DFT results

Q: What does HSE06 give for near-interfacial interstitial C in a stack of nitrided SiO<sub>2</sub> on the polar faces of 4H-SiC (0.6 Å into the amorphous SiO2 from interface 2, the C face, (000-1), of 4H-SiC against nitrided SiO2, bonded to 1 C + 3 Si at charge +2, bonded to 1 C + 2 Si at charge -4) (remark: one site in one model; a metastable level; its depth differs with its charge; this method missed its lab check)?
A: The defect level (+2/+1) above E<sub>V</sub> of 4H-SiC is 0.48 eV, the +2/+1 defect level measured down from the conduction-band bottom of 4H-SiC is 2.65 eV, the E(+2/+1) − E<sub>V</sub>, with E<sub>V</sub> of amorphous SiO<sub>2</sub> is 2.76 eV and the energy from the +2/+1 transition level up to the amorphous SiO<sub>2</sub> CBM is 4.72 eV.